formula & symmetry & system & method & remark & result \\
\hline
Rb₂WO₄ & C2/m, #12 & Oᵢ defect & r2SCAN with HSE06 band edges & - & unpaired-electron count n_unp at a net charge of +1 1; unpaired-electron count n_unp at a net charge of 0 0.00; unpaired-electron count n_unp at a net charge of -1 1; unpaired-electron count n_unp at a net charge of -2 0.00 \\
Ba₂VN₃ & Cmce, #64 & K_Ba defect, 8f site at (0, 0.06, 0.15) & r2SCAN with HSE06 band edges & further charges may be stable & unpaired-electron count n_unp at a net charge of 0 1; unpaired-electron count n_unp at a net charge of -1 0.00 \\
burpalite (Na₂CaZrSi₂O₇F₂) & - & V_F defect, 4e Wyckoff site, (x, y, z) = (0.13, 0.61, 0.52) & r2SCAN with HSE06 band edges & further charges may be stable & unpaired-electron count n_unp at a net charge of +1 0.00; unpaired-electron count n_unp at a net charge of 0 1 \\
Li₃BS₃ & Pnma, #62 & V_Li defect, Wyckoff position 8d at (0.17, 0.51, 0.6) & r2SCAN with HSE06 band edges & further charges may be stable & unpaired-electron count n_unp at a net charge of 0 1; unpaired-electron count n_unp at a net charge of -1 0.00 \\
Sr₆SnO₈ & Fm-3m, #225 & Cl_O defect, 24e Wyckoff site, (x, y, z) = (0.21, 0, 0) & r2SCAN with HSE06 band edges & - & unpaired-electron count n_unp at a net charge of +1 0.00; unpaired-electron count n_unp at a net charge of 0 1; unpaired-electron count n_unp at a net charge of -1 0.00 \\
C₂₁H₁₄BrClN₂ & P-1, #2 & Se_Cl defect & r2SCAN+rVV10 with HSE06 band edges & - & unpaired-electron count n_unp at a net charge of +1 0.00; unpaired-electron count n_unp at a net charge of 0 1; unpaired-electron count n_unp at a net charge of -1 0.00 \\
Ti₃GeO₈ & C222, #21 & V_Ti defect, Wyckoff position 4k (0.25, 0.25, 0.75) & r2SCAN with HSE06 band edges & - & unpaired-electron count n_unp at a net charge of +2 0.00; unpaired-electron count n_unp at a net charge of +1 1; unpaired-electron count n_unp at a net charge of 0 2; unpaired-electron count n_unp at a net charge of -4 0.00 \\
Mg₆GeO₈ & Fm-3m, #225 & V_O defect, 24e Wyckoff site, (x, y, z) = (0.23, 0, 0) & r2SCAN with HSE06 band edges & further charges may be stable & unpaired-electron count n_unp at a net charge of +2 0.00; unpaired-electron count n_unp at a net charge of +1 1; unpaired-electron count n_unp at a net charge of 0 0.00 \\
Li₂GeO₃ & Cmc2₁, #36 & Mg_Li defect & r2SCAN with HSE06 band edges & - & unpaired-electron count n_unp at a net charge of +1 0.00; unpaired-electron count n_unp at a net charge of 0 1; unpaired-electron count n_unp at a net charge of -1 0.00 \\
Tb₃WO₆(BO₃) & P6₃, #173 & F_O defect, Wyckoff site 6c, atomic coordinates 0.2, 0.73, 0.67 & r2SCAN with HSE06 band edges & further charges may be stable & unpaired-electron count n_unp at a net charge of +1 0.00; unpaired-electron count n_unp at a net charge of 0 1 \\
stannite Cu2CdSnS4 & I-42m & Cu on Cd's site & r2SCAN with HSE06 band edges & - & unpaired-electron count n_unp at a net charge of 0 1; unpaired-electron count n_unp at a net charge of -1 0.00 \\
ordered ZnTe₀.₅Se₀.₅ & P-4m2, #115 & Se_Zn defect & r2SCAN+rVV10 with HSE06 band edges & further charges may be stable & unpaired-electron count n_unp at a net charge of +1 1; unpaired-electron count n_unp at a net charge of 0 0.00; unpaired-electron count n_unp at a net charge of -2 0.00 \\